DFT results

MgPdGa5 (P4/mmm) by r2SCAN → DOS at the Fermi level 0.31 per eV per atom
Ni4AuN (C2/c) by r2SCAN → DOS at the Fermi level 0.67 per eV per atom
Ta2Nb5Ga (I4/mmm) by r2SCAN → DOS at the Fermi level 1.18 per eV per atom
Cu4ZnAl3 (Pmma) by r2SCAN → DOS at the Fermi level 0.19 per eV per atom
C15 YIr2 (Fd-3m) by r2SCAN → DOS at the Fermi level 0.52 per eV per atom
inverse perovskite Nd3InN by r2SCAN → DOS at the Fermi level 0.36 per eV per atom
InGa2 (Imma) by r2SCAN → DOS at the Fermi level 0.41 per eV per atom
Cu3Mn3S8 (R-3m) by r2SCAN → DOS at the Fermi level 0.33 per eV per atom
Mn2Au6Al (P4_2/mnm) by r2SCAN → DOS at the Fermi level 0.25 per eV per atom
WPdPt (Imm2) by r2SCAN → DOS at the Fermi level 0.53 per eV per atom
Ca3NiAl3Ge2 (P-62m) by r2SCAN → DOS at the Fermi level 0.32 per eV per atom
MnPt6Zn (P4/mmm) by r2SCAN → DOS at the Fermi level 0.74 per eV per atom